Simulation summary

compound  system  theory  remark  zero-point energy correction to the forward activation energy, with hydrogen [eV]  zero-point vibrational energy (ZPVE) correction to the forward barrier height, deuterium case [eV]  ΔE_ZPE,rev (H) [eV]  zero-point shift of the backward barrier, ²H [eV]  reaction ZPE change, products minus reactants, with ¹H [eV]  zero-point energy correction to the reaction energy, with deuterium [eV]
O-vacancy defect near the interface of an amorphous SiO₂ film on amorphous InGaZnO₄ (model #2)  3.4 Å into the amorphous InGaZnO4 from interface 2, total charge 0, reaction: the O vacancy + H2 → 2 H on its cations  DFT-r2SCAN  one path at one site in one model; only H's modes are counted; not checked against measurements  -0.106  -0.075  -0.063  -0.045  -0.043  -0.030